Within GGA-PBEsol, KAlSTe [I212121] (on the lattice of AgAlSTe) is found to have a m_e* of 0.42 m_e.

Within PBEsol+SOC, ScNa3Cl6 [No. 146] (cell parameters taken from Na3LuCl6) (remark: doubtful) is found to have a m_e* of 5.76 m_e.

HfO3 [No. 63] (under biaxial strain of -0.5% in the (010) plane) was studied in r2SCAN+D3(BJ), where its m_e* equals 0.94 m_e.

BaHfBi2O8 [C2/m] was studied in HSE (remark: doubtful: two programs disagree under PBEsol), where its m_e* equals 0.36 m_e.

Within r²SCAN, zinc antimonate [No. 12] (under 20 GPa pressure) is found to have a m_e* of 0.28 m_e.

Within AK13, cadmium tin phosphide chalcopyrite is found to have a m_e* of 0.15 m_e. Experimentally, it has an electron mass of 0.036 m_e (chalcopyrite, 300 K).

Within mBJ, CaCs2ClI3 [No. 71] is found to have a m_e* of 1.03 m_e.

BiCaBaBr [No. 166] (uniaxially strained by -3% along [1-100]) was studied in WC, where its m_e* equals 0.22 m_e.